Formula  Space group  System  Method  Average outward breathing displacement of the defect's nearest neighbours [Å]  Maximum displacement of a host atom from its unrelaxed position [Å]
rhombohedral NbTaCN  R3m  neutral Nb vacancy, 28-site supercell  GGA-PBEsol  0.039  0.136
tetragonal MoWGeSi3  P4mm  neutral Ge on the Mo site, 24-site supercell  GGA-PBEsol  0.057  0.084
trigonal Ta5ZrC6  P-3m1  neutral C vacancy (site 1 of 3), 48-site supercell  r²SCAN  0.039  0.043
tetragonal CdAg2O4  I4_1/amd  neutral Ag vacancy, 28-site supercell  GGA-PBE  0.085  0.201
cubic Ca3PI3  Pm-3m  neutral I on the P site, 28-site supercell  GGA-PBE  0.372  0.372
tetragonal NiCoSi4  P4/mmm  neutral Co vacancy, 24-site supercell  GGA-PBEsol  -0.020  0.215
monoclinic Al3In2P2As3  Cm  neutral As on the In site (next to 3 As and 1 P), 30-site supercell  DFT-LDA  -0.002  0.089
tetragonal RbCs  P4/mmm  neutral Cs on the Rb site, 32-site supercell  GGA-PBE  0.037  0.068
rhombohedral Ga3In2N5  R3m  neutral N vacancy (site 5 of 5), 30-site supercell  GGA-PBEsol  0.020  0.129
In2Al2BAs5  P1  neutral In vacancy (site 2 of 2), 30-atom cell  GGA-PBEsol  -0.369  0.523
monoclinic AlGaS3  C2/m  neutral Ga on the Al site, 30-site supercell  GGA-PBE  0.038  0.263
NbRu2Al  Fm-3m  neutral Ru-on-Al antisite, 32-atom cell  r²SCAN  0.037  0.037